Relaxed structures from a DFT study of N on O's site next to interstitial H in SnO2 (P42/mnm)

They can include metastable forms, forms that only their symmetry keeps from distorting, and reference structures, such as a clean host or a free molecule. Many lattices were held, and may come from another functional. Learned potentials proposed many of the starting structures, and made any amorphous part.

A supercell with the defect (1 H, 1 N, 47 O and 24 Sn atoms), relaxed in r2SCAN:
73
Lattice="0 0 -9.602 -9.5191 0 3.2007 4.7596 9.5191 0" pbc="T T T"
O -0.871 0.973 -7.996
Sn -2.369 2.376 -7.999
O 0.904 3.814 -8
O -0.916 5.692 -7.998
Sn 2.372 7.129 -7.995
O 0.865 8.569 -8.002
Sn -9.443 0.009 -6.402
Sn -4.765 0.001 -6.401
Sn -0.001 0.005 -6.4
O -3.287 1.435 -6.404
O -8.022 1.454 -6.4
O -6.229 3.326 -6.401
O -1.478 3.327 -6.397
Sn -4.751 4.75 -6.402
Sn -0.001 4.756 -6.402
O -3.3 6.207 -6.399
O 1.47 6.197 -6.398
O -1.479 8.082 -6.401
O 3.286 8.085 -6.394
O -5.667 0.945 -4.798
O -0.905 0.947 -4.8
Sn -7.131 2.39 -4.794
Sn -2.381 2.376 -4.801
O -3.852 3.813 -4.799
O 0.907 3.825 -4.799
O -5.66 5.704 -4.806
O -0.909 5.701 -4.804
Sn -2.374 7.137 -4.798
Sn 2.383 7.146 -4.801
O -3.82 8.588 -4.784
O 0.903 8.577 -4.802
Sn 0 0.004 -3.201
O -8.044 1.446 -3.199
O -3.285 1.433 -3.198
O -6.23 3.33 -3.198
O -1.478 3.327 -3.206
Sn -4.757 4.76 -3.2
Sn -0.007 4.762 -3.201
O -3.289 6.195 -3.202
O 1.47 6.198 -3.204
O -1.469 8.074 -3.198
O 3.288 8.083 -3.209
Sn -0.004 9.517 -3.2
O -5.676 0.955 -1.605
O -0.87 0.975 -1.606
Sn -7.146 2.389 -1.602
Sn -2.371 2.377 -1.604
O -3.851 3.809 -1.598
O 0.902 3.817 -1.606
O -5.667 5.7 -1.601
O -0.919 5.694 -1.601
Sn -2.388 7.136 -1.604
Sn 2.372 7.129 -1.607
O -3.849 8.583 -1.602
O 0.87 8.571 -1.599
Sn -4.815 0.006 0
O -8.04 1.442 -0.003
O -3.26 1.386 0
O -6.228 3.328 -0.004
O -1.48 3.321 -0.001
Sn -4.757 4.761 -0.001
Sn -0.006 4.755 -0.001
O -3.29 6.194 0
O 1.464 6.169 0
O -1.485 8.07 -0.004
N 3.183 8.237 0
H 2.523 9.02 -0.001
O -5.677 0.956 1.604
Sn -7.139 2.397 1.594
O -3.848 3.807 1.595
O -5.659 5.703 1.606
Sn -2.378 7.13 1.601
O -3.821 8.586 1.584

A supercell with the defect (1 H, 1 N, 47 O and 24 Sn atoms), relaxed in HSE06:
73
Lattice="0 0 -9.602 -9.5191 0 3.2007 4.7596 9.5191 0" pbc="T T T"
O -0.877 0.964 -7.995
Sn -2.369 2.376 -7.999
O 0.908 3.822 -7.999
O -0.919 5.685 -7.999
Sn 2.372 7.129 -7.995
O 0.871 8.579 -8.001
Sn -9.445 0.008 -6.402
Sn -4.765 0.001 -6.401
Sn 0 0.005 -6.4
O -3.292 1.444 -6.403
O -8.027 1.46 -6.4
O -6.225 3.318 -6.402
O -1.474 3.319 -6.397
Sn -4.751 4.749 -6.402
Sn -0.001 4.757 -6.402
O -3.302 6.213 -6.398
O 1.467 6.205 -6.398
O -1.476 8.074 -6.401
O 3.29 8.077 -6.393
O -5.671 0.937 -4.8
O -0.909 0.939 -4.801
Sn -7.132 2.39 -4.794
Sn -2.38 2.376 -4.801
O -3.847 3.821 -4.798
O 0.911 3.833 -4.799
O -5.664 5.695 -4.807
O -0.912 5.694 -4.804
Sn -2.374 7.137 -4.798
Sn 2.384 7.147 -4.801
O -3.818 8.594 -4.784
O 0.907 8.586 -4.801
Sn 0 0.004 -3.202
O -3.29 1.442 -3.198
O -8.047 1.454 -3.198
O -6.226 3.322 -3.199
O -1.473 3.319 -3.207
Sn -4.757 4.76 -3.2
Sn -0.007 4.763 -3.201
O -3.293 6.203 -3.202
O 1.467 6.206 -3.202
O -1.467 8.068 -3.199
O 3.292 8.075 -3.21
Sn -0.004 9.518 -3.2
O -5.68 0.947 -1.605
O -0.876 0.965 -1.608
Sn -7.146 2.389 -1.602
Sn -2.371 2.378 -1.605
O -3.846 3.817 -1.597
O 0.906 3.825 -1.605
O -5.671 5.692 -1.601
O -0.922 5.687 -1.602
Sn -2.387 7.136 -1.604
Sn 2.373 7.129 -1.607
O -3.845 8.59 -1.601
O 0.875 8.581 -1.599
Sn -4.815 0.006 0
O -3.264 1.395 0
O -8.044 1.451 -0.002
O -6.225 3.321 -0.004
O -1.475 3.313 -0.001
Sn -4.757 4.761 -0.001
Sn -0.006 4.755 -0.001
O -3.293 6.202 0
O 1.458 6.178 0.001
O -1.482 8.063 -0.004
N 3.183 8.233 0.001
H 2.521 9.011 0
O -5.681 0.948 1.602
Sn -7.139 2.397 1.594
O -3.844 3.815 1.596
O -5.663 5.694 1.606
Sn -2.379 7.13 1.601
O -3.819 8.592 1.585

A supercell with the defect (1 H, 1 N, 47 O and 24 Sn atoms), relaxed in PBEsol:
73
Lattice="0 0 -9.602 -9.5191 0 3.2007 4.7596 9.5191 0" pbc="T T T"
O -0.852 0.987 -7.996
Sn -2.367 2.374 -7.999
O 0.888 3.797 -8
O -0.899 5.705 -7.999
Sn 2.375 7.132 -7.998
O 0.847 8.554 -8.003
Sn -9.444 0.004 -6.402
Sn -4.764 0 -6.401
Sn 0 0.005 -6.4
O -8.005 1.437 -6.401
O -3.27 1.42 -6.404
O -6.246 3.339 -6.401
O -1.494 3.341 -6.397
Sn -4.751 4.747 -6.402
Sn 0.001 4.756 -6.402
O -3.284 6.192 -6.398
O 1.487 6.184 -6.4
O -1.496 8.096 -6.401
O 3.271 8.098 -6.394
O -5.65 0.957 -4.798
O -0.887 0.962 -4.8
Sn -7.131 2.388 -4.794
Sn -2.379 2.375 -4.801
O -3.868 3.796 -4.799
O 0.892 3.812 -4.799
O -5.642 5.718 -4.808
O -0.892 5.714 -4.804
Sn -2.373 7.136 -4.798
Sn 2.384 7.145 -4.801
O -3.837 8.571 -4.783
O 0.888 8.563 -4.803
Sn 0.001 0.004 -3.201
O -8.028 1.432 -3.198
O -3.267 1.418 -3.198
O -6.246 3.344 -3.199
O -1.493 3.341 -3.206
Sn -4.756 4.759 -3.2
Sn -0.007 4.764 -3.201
O -3.272 6.179 -3.202
O 1.487 6.186 -3.202
O -1.483 8.085 -3.198
O 3.273 8.097 -3.209
Sn -0.002 9.516 -3.2
O -5.657 0.972 -1.606
O -0.85 0.99 -1.605
Sn -7.145 2.39 -1.602
Sn -2.369 2.376 -1.605
O -3.868 3.791 -1.597
O 0.884 3.801 -1.606
O -5.65 5.713 -1.601
O -0.903 5.708 -1.6
Sn -2.388 7.134 -1.604
Sn 2.375 7.132 -1.604
O -3.863 8.569 -1.602
O 0.854 8.557 -1.597
Sn -4.82 0.006 0
O -8.02 1.425 -0.003
O -3.232 1.357 0
O -6.245 3.343 -0.003
O -1.497 3.335 -0.001
Sn -4.757 4.76 0
Sn -0.004 4.754 0
O -3.273 6.178 -0.001
O 1.484 6.153 0
O -1.502 8.082 -0.003
N 3.162 8.26 0.001
H 2.496 9.059 0
O -5.658 0.973 1.605
Sn -7.14 2.397 1.594
O -3.866 3.789 1.594
O -5.641 5.717 1.607
Sn -2.378 7.127 1.602
O -3.838 8.568 1.583

A supercell with the defect (1 H, 1 N, 47 O and 24 Sn atoms), relaxed in RPBE:
73
Lattice="0 0 -9.602 -9.5191 0 3.2007 4.7596 9.5191 0" pbc="T T T"
O -0.826 1.017 -7.999
Sn -2.367 2.374 -7.999
O 0.862 3.764 -8.001
O -0.869 5.736 -7.999
Sn 2.377 7.133 -7.999
O 0.821 8.521 -8.006
Sn -9.442 -0.001 -6.401
Sn -0.001 0.005 -6.401
O -7.974 1.402 -6.401
O -3.24 1.386 -6.404
O -6.273 3.372 -6.401
O -1.522 3.373 -6.397
Sn -4.751 4.748 -6.402
Sn 0.004 4.754 -6.402
O -3.253 6.158 -6.397
O 1.516 6.152 -6.401
O -1.524 8.128 -6.402
O 3.243 8.131 -6.394
Sn -0.003 9.517 -6.402
O -5.618 0.989 -4.798
O -0.857 0.996 -4.8
Sn -7.128 2.387 -4.795
Sn -2.38 2.375 -4.801
O -3.898 3.762 -4.799
O 0.864 3.778 -4.798
O -0.861 5.747 -4.805
O -5.613 5.752 -4.807
Sn -2.371 7.135 -4.798
Sn 2.384 7.144 -4.801
O -3.867 8.536 -4.783
O 0.86 8.528 -4.803
Sn 0 0.004 -3.201
O -7.999 1.398 -3.199
O -3.237 1.383 -3.198
O -6.275 3.377 -3.198
O -1.521 3.374 -3.206
Sn -4.756 4.759 -3.2
Sn -0.006 4.764 -3.2
O -3.243 6.146 -3.203
O 1.515 6.154 -3.201
O -1.509 8.117 -3.197
O 3.244 8.13 -3.208
Sn 0.001 9.514 -3.2
O -5.627 1.004 -1.608
O -0.822 1.02 -1.603
Sn -7.145 2.388 -1.602
Sn -2.369 2.376 -1.604
O -3.895 3.76 -1.598
O 0.857 3.769 -1.606
O -5.621 5.745 -1.6
O -0.874 5.74 -1.599
Sn -2.389 7.134 -1.604
Sn 2.377 7.133 -1.603
O -3.893 8.537 -1.602
O 0.828 8.524 -1.595
Sn -4.821 0.008 -0.001
O -3.218 1.339 -0.001
O -7.991 1.391 -0.002
O -6.273 3.374 -0.004
O -1.524 3.367 0
Sn -4.756 4.759 0
Sn -0.002 4.754 -0.001
O -3.245 6.145 -0.001
O 1.515 6.122 0
O -1.531 8.114 -0.003
N 3.151 8.275 0.001
H 2.491 9.065 0
O -5.627 1.006 1.606
Sn -7.139 2.397 1.595
O -3.892 3.758 1.595
O -5.612 5.75 1.606
Sn -2.377 7.125 1.602
O -3.868 8.532 1.583
